* wurtzite AlN [P6₃mc, hexagonal], Pt interstitial (Ptᵢ), charge state 0, orientational average: PBEsol (partly with r2SCAN force constants) + T-matrix and Boltzmann transport (remark: the same calculation in r2SCAN missed its lab check) defect density threshold for 10% suppression of κph at room temperature 1e+18 per cm³, defect density threshold for 50% suppression of κph at room temperature 2e+19 per cm³
* gaseous NbF5(NH3), name: amminepentafluoroniobium: CCSD(T)//ωB97X-D3(BJ) (remark: not checked against measurements) IE_v 13.50 eV, IP_ad (cation is a complex of weakly interacting fragments) 10.61 eV, VEA 0.53 eV, electron affinity (adiabatic) 1.34 eV, vertical detachment energy of the anion 2.03 eV
* reaction Ru(C6H6)(tmm)* → Ru(CH2C(CH)CH2)(C6H6)* + H* on Ru(0001) precovered with 7.5 NH per nm², 1.59 nm² cell, tmm: trimethylenemethane: harmonic transition-state theory on r2SCAN+rVV10//rev-vdW-DF2 (remark: the same calculation in rev-vdW-DF2 missed its lab check on clean surfaces' barriers; the layer has a lower arrangement that the search missed; may be too fast, as any rise to the separated fragments isn't counted) log₁₀ of the forward rate constant kf (s⁻¹) at 200 °C 5.3, log₁₀ of the forward rate constant kf (s⁻¹) at 300 °C 6.6, log₁₀ of the forward rate constant kf (s⁻¹) at 400 °C 7.5
* N₂O(ads) → NO(ads) + N(ads) on Mo(110) at a PhEt precoverage of 1.7 nm⁻², 1.75 nm² cell, PhEt: ethylbenzene: harmonic transition-state theory on RPBE//rev-vdW-DF2 (remark: the search may have missed a lower arrangement of the layer) log10 of the reverse reaction rate per site in s⁻¹ at unit coverages and 300 °C -9.1, decadic logarithm of the reactive sticking coefficient at 300 °C in the absence of blocking by the layer 0.0
* amorphous Si₂₈B₂₄N₅₄C₈H₁₀ cell representing SiBCN with 8 at.% H, one Xe atom, lowest-energy site in one cell, centered 2.94 Å from the nearest atom of the pristine glass, shortest contact Xe–H 2.95 Å: PBE0-D3(BJ) on r2SCAN+rVV10 geometries (remark: not checked against measurements; the glass is a bond-switching model) dissolution energy (referenced to the free gas, negative if favorable) -0.59 eV
* amorphous As2Se3, reaction As-Se + NH3 → As-NH2 + H-Se of one molecule with one As-Se bond, at one 2.42 Å bond picked as typical, with the attacked As bonded to 3 Se, and the leaving Se to 2 As at an angle of 100° to the bond: PBE0-D3(BJ) on r2SCAN+rVV10 geometries (remark: not checked against measurements; a learned potential made the glass) energy of the pre-reaction complex relative to the gas-phase molecule and the bare glass 0.14 eV
* CoSi₂(110) slab with one Ti atom substituted at the Co site 1.9 Å below its Co/Si-terminated surface, Ti does not stay on-site when relaxed: BEEF-vdW on rescaled rev-vdW-DF2 geometries (remark: the same calculation in rev-vdW-DF2 missed its lab check on pure metals; metastable, as the impurity lies lower away from the site) reaction energy for substituting Ti for Co, consuming solid Ti and forming ferromagnetic solid Co 1.24 eV
* a single Ag adatom on monolayer 1T-SnS2, unreacted with the surface: HSE06+D3(BJ)//r2SCAN+rVV10 (remark: the same calculation in r2SCAN+rVV10 missed its lab check) adsorption energy relative to the isolated gas-phase atom (positive = exothermic) 1.57 eV
* otherwise H-covered Ge(001)-2×1, reaction CH3* + H* → CH4(g) (recombinative desorption) at the two atoms of one dimer (Ge-CH3 and Sn-H), 2.56 nm² cell: transition-state theory on r2SCAN+rVV10 (remark: this method missed its lab check on barriers; the surface rearranged as it relaxed) log10 of the rate constant in s⁻¹ at 300 °C -4.2, log10 of the rate constant in s⁻¹ at 400 °C -1.6, log10 of the rate constant in s⁻¹ at 500 °C 0.4
* α-Al2O3 [R-3c], C on O's site next to C on O's site, charge 0, spin 1, about C1 symmetry, nucleus: O with 4 Al at 1.83 to 2.06 Å, 3.48 Å from the atom with the most spin: PBEsol on HSE06 geometries ¹⁷O Fermi contact term -9.07 MHz, electron–nuclear dipolar coupling constant T for ¹⁷O (A∥ = A_iso + 2T) -1.90 MHz, ¹⁷O nuclear quadrupole coupling e²Qq/h 1.89 MHz, Voronoi atomic spin population ρ 0.026 electrons
* slab model of the tetragonal Hf₀.₅Zr₀.₅O₂ (101) surface (P42/nmc, free-standing, 6 cation layers), indexed on a 3.6 × 3.6 × 5.2 Å cell, Hf and Zr in alternate planes, bare, 1 Be for Hf and 1 O vacancy per 45 Å² cell, dopants in the outermost cation layer: PBEsol on r2SCAN+rVV10 geometries (remark: the same calculation in r2SCAN+rVV10 missed its lab check; the doped film is only metastable; the doped film is only metastable with the dopants in the middle; includes a rearrangement of a face with the dopants in the middle) Be segregation energy from the middle of the slab, negative values favourable -1.333 eV per Be
* α-quartz SiO₂ [P3₂21, trigonal], complex of a P atom occupying a Si lattice site and a B atom occupying a Si lattice site (PSi–BSi), net spin moment: 1 μB for charge -1, 0 μB for charge -2, metastable defect configuration for charge -2: DD-r2SCAN (remark: one charge is never the lowest (negative U); the pair isn't bound at some charges; such values missed their lab check) vertical defect-to-conduction-band transition energy, initial charge -2 4.83 eV, vertical photoluminescence energy for hole capture at charge -2 5.75 eV